First-principles data

RPBE//r2SCAN+rVV10 gives the etch step (*NH)2(*O)SiF + HF(g) + H2O(g) → (*NH)2SiF2 + *OH + H2O(g) (HF breaking the Si-O back bond, with H2O as the proton's relay; NH in place of two of the site's O neighbours) on α-cristobalite SiO$_{2}$(101) slab terminated by 4.9 single Si–OH groups per nm² of surface (simulation cell of 1.63 nm²) (remark: not checked against measurements) an E$_{coads}$ (both molecules before reaction, negative when bound) of -0.69 eV, a ΔE (separated reactants → separated products) of 0.19 eV, an energy of reaction for the most favourable site examined, with reactants and products at infinite separation of 0.09 eV, an adsorbed product complex energy with respect to the isolated reactants of -0.15 eV and a desorption energy of the gas-phase product of 0.34 eV.
HSE06-D3(BJ)//r2SCAN+rVV10 predicts that the reaction N-Zr(C5H5)(NMe2)2* + NH3 + NH3 → N-Zr(C5H5)(NH2)(NMe2)* + HNMe2 + NH3 (co-reactant's ligand exchange; following N-H* + ZrCp(NMe2)3 → N-Zr(C5H5)(NMe2)2* + HNMe2; the grafted Zr is bonded to one NH of the surface) on β-Si$_{3}$N$_{4}$(0001) terminated with 6.0 NH$_{2}$ and 6.0 NH groups per nm² (in-plane supercell area of 1.50 nm²) (remark: not checked against measurements) has a ΔE$_{coads}$, both molecules before reaction, negative if bound of -0.58 eV, a ΔE$_{rxn}$ (separated reactants → separated products) of 0.22 eV, an energy of reaction ΔE$_{r}$ at the most favourable site studied (reactants and products both separated) of -0.07 eV, a reaction energy ΔE from non-interacting reactants to adsorbed products, desorption not included of -0.29 eV and a combined desorption energy of both gaseous products of 0.51 eV.
rev-vdW-DF2//r2SCAN+rVV10 predicts that the etch step (*N)(*O)2Si(NH2) + HF(g) + HF(g) → (*O)2SiF(NH2) + *NH + HF(g) (HF breaking the Si-N back bond, with a second HF as the proton's relay) on a-Si$_{2}$N$_{2}$O (1.7 NH$_{2}$ nm⁻², 3.4 OH nm⁻², 3.4 NH nm⁻²) (attack on the 1.72 Å bond of the Si with pre-reaction bonds to O (1.63, 1.64 Å) and N (1.71, 1.72 Å), in a cell of 1.18 nm²) (remark: not checked against measurements; one patch of a glass that a learned potential made; one site of one small amorphous model; the surface is metastable, as it has a lower form) has an E$_{coads}$ (both molecules before reaction, negative when bound) of -1.72 eV and an energy of reaction for the most favourable site examined, with reactants and products at infinite separation of -0.53 eV.
r2SCAN+rVV10 gives the etch step (*Si)2(*SiH)Si(OH) + HF(g) + HF(g) → (*Si)2(*SiH)SiF + HF(g) + H2O(g) (HF replacing OH, with a second HF as the proton's relay) on Si(100)-(2×1) with one OH and one H on each dimer, all OH on the same side of the dimer row (surface area of 1.18 nm² per cell) (remark: not checked against measurements; the surface is metastable, as it has a lower form) an E$_{coads}$ of both molecules before reaction (negative if bound) of -1.49 eV.
rev-vdW-DF2//r2SCAN+rVV10 gives the etch step *HfF4 + *O + HF(g) + HF(g) → *HfF4-F + *O-H + HF(g) (HF splitting its H-F bond over HfF4 and O, with a second HF as the proton's relay) on surface-fluorinated monoclinic HfO$_{2}$($\bar{1}$11) (F coverage: 18.3 atoms/nm²) (initial first coordination shell of one Hf: O at 1.96, 1.98, 2.22 Å and F at 2.01, 2.05, 2.14, 2.34 Å, in-plane cell area 1.31 nm²) (remark: not checked against measurements; the surface is metastable, as it has a lower form) an E$_{coads}$ of both molecules before reaction (negative if bound) of -1.07 eV and a ΔE$_{rxn}$ (separated reactants → separated products) of 0.70 eV.
r2SCAN+rVV10 predicts that the etch step (*Ge)(*GeH)2Ge(OH) + H2O(g) + H2O(g) → (*Ge)(*GeH)Ge(OH)2 + *GeH2 + H2O(g) (H2O breaking the Ge-Ge chain bond, with a second H2O as the proton's relay) on H/Ge(110) at a coverage of one H on every top-layer Ge atom (simulation cell of 1.36 nm²) (remark: not checked against measurements) has an E$_{coads}$ (both molecules before reaction, negative when bound) of -0.90 eV, a ΔE (separated reactants → separated products) of 0.85 eV, an adsorbed product complex energy with respect to the isolated reactants of 0.53 eV and a desorption energy of the gas-phase product of 0.31 eV.
RPBE//r2SCAN+rVV10 predicts that the etch step *Ta + *OH + HCl(g) + H2O(g) → *Ta-Cl + H2O(g) + H2O(g) (HCl turning OH into H2O, with H2O as the proton's relay) on a-Ta$_{2}$O$_{5}$ (4.7 OH/nm²) (initial-state d(Ta–O) = 1.90, 1.90, 1.90, 2.04, 2.09, 2.10 Å, 1.27 nm² surface cell) (remark: not checked against measurements; one patch of a glass that a learned potential made; the surface is metastable, as it has a lower form) has an E$_{coads}$ (both molecules before reaction, negative when bound) of -0.40 eV, a ΔE (separated reactants → separated products) of 0.81 eV, an energy of reaction for the most favourable site examined, with reactants and products at infinite separation of -0.40 eV and an adsorbed product complex energy with respect to the isolated reactants of -0.05 eV.
r2SCAN+rVV10 predicts that the etch step *Zn + *OH + HF(g) + HF(g) → *Zn-F + HF(g) + H2O(g) (HF turning OH into H2O, with a second HF as the proton's relay) on hydroxylated wurtzite ZnO(10-10), with 3.0 terminal OH, 3.0 bridging OH and 3.0 H2O per nm² (1.34 nm² cell) (remark: not checked against measurements) has an E$_{coads}$ (both molecules before reaction, negative when bound) of -1.19 eV, a ΔE (separated reactants → separated products) of -0.34 eV, an adsorbed product complex energy with respect to the isolated reactants of -1.71 eV and a combined desorption energy of the two volatile products of 1.38 eV.
HSE06-D3(BJ)//r2SCAN+rVV10 gives the etch step *Sn + *OH + HCl(g) + H2O(g) → *Sn-Cl + H2O(g) + H2O(g) (HCl turning OH into H2O, with H2O as the proton's relay) on hydroxylated rutile SnO2(110), with 4.7 terminal OH and 4.7 bridging OH per nm² (simulation cell of 1.29 nm²) (remark: not checked against measurements; sensitive to the slab's thickness) an E$_{coads}$ (both molecules before reaction, negative when bound) of -1.01 eV, a ΔE (separated reactants → separated products) of -0.49 eV, an adsorbed product complex energy with respect to the isolated reactants of -1.52 eV and a combined desorption energy of the two volatile products of 1.02 eV.